| formula | space group | system | theory | mean in-plane stress (negative in compression) [GPa] |
|---|---|---|---|---|
| tungsten triselenide (WSe3) | #221 | under biaxial strain of +2.4% in the (001) plane | r²SCAN+SOC | 3.714 |
| tungsten(VI) oxide (WO3) | #113 | under biaxial strain of -2.25% in the (100) plane, other dimensions fixed | vdW-DF-C09 | 0.514 |
| CdZn2In2O6 | R3m | +3% biaxial strain in the (11-20) plane | DFT (r2SCAN) | 5.428 |
| IrSnTe | #14 | under biaxial strain of -3% in the (001) plane | DFT (r2SCAN) | -8.863 |
| AgAuSn8 | #21 | under biaxial strain of +2% in the (100) plane, other dimensions fixed | DFT (r2SCAN) | 2.349 |
| CsKPbF6 | P3m1 | -3% biaxial strain in the (0001) plane, other dimensions held | PBEsol+D3 | -2.376 |